First-principles data

Q: What does rVV10 give for NbSn2S2Se4 (P3m1)?
A: The heat of formation is -0.5 eV atom⁻¹.

Task: estimate the hybrid DFT (HSE06) result for Au2Cu (P4/nmm).
Answer: heat of formation 0.0 eV atom⁻¹

As measured, Al2SiO5 (sillimanite, Pnma) has a formation enthalpy of -2587.8 kJ/mol (298 K).
Task: estimate the MACE-MPA-0+D3(BJ) (machine-learned potential) result for Al2SiO5 (Cmcm).
Answer: heat of formation -3.1 eV atom⁻¹

Q: What does DFT-PBEsol give for MgHg3SeTe3 (R3m)?
A: The heat of formation is -0.3 eV atom⁻¹.

Task: estimate the hybrid DFT (HSE06) result for Sn3S2Se2Te2 (P3m1) (remark: doubtful: it includes the strain energy of another functional's geometry).
Answer: heat of formation -0.2 eV atom⁻¹

Q: What does rev-vdW-DF2 give for ordered InP0.75Sb0.25 (I-42m) (remark: doubtful: it includes the strain energy of another functional's geometry)?
A: The heat of formation is -0.1 eV atom⁻¹.

Task: estimate the SevenNet-l3i5 (machine-learned potential) result for ordered Pb2Hg0.5Zn0.5Te3 (P3m1).
Answer: heat of formation -0.3 eV atom⁻¹

Q: What does DFT (LDA) give for YPd5Sb (P4/mmm)?
A: The heat of formation is -0.7 eV atom⁻¹.